Computed values

## In₂Hf₂N in R3̄m, rhombohedral
r2SCAN meta-GGA results
volume per atom: 18.6 Å³ per atom

## Zn₃BeS₄ in I4̄2m, tetragonal
DFT (PBEsol) results
volume per atom: 17.8 Å³ per atom

## Zn₄Au₂Pt₃Rh₃ in I4/mmm, tetragonal, -2.4% uniaxial strain along [001]
r2SCAN meta-GGA results
volume per atom: 14.5 Å³ per atom

## Cs₂K₂SSe in P4mm, tetragonal
DFT-LDA results
volume per atom: 35.4 Å³ per atom